First-principles data

Calculations on the reaction O-Ni(iPr-amd)* + H2O + H2O → O-Ni(OH)* + HiPr-amd + H2O (co-reactant's ligand exchange; following O-H* + Ni(iPr-amd)2 → O-Ni(iPr-amd)* + HiPr-amd; the grafted Ni is bonded to one O and one OH of the surface; iPr-amd = N,N'-diisopropylacetamidinato) on α-cristobalite SiO₂(101) with 4.9 single Si-OH groups per nm² (1.63 nm² cell) with rev-vdW-DF2//r2SCAN+rVV10 (remark: r2SCAN+rVV10 missed its lab check on barriers; a higher saddle may lie on the way; a spin crossing wasn't calculated; the reference surface isn't in its lowest form; the reference surface relaxed to a lower form) yield a barrier height referenced to the adsorbed state of 1.27 eV, a ΔETS with reactants at infinite separation as reference of -0.37 eV, an Ea,rev (from adsorbed products) of 0.36 eV and a maximum uphill energy along the full pathway through desorption, from any state to any later one of 2.64 eV.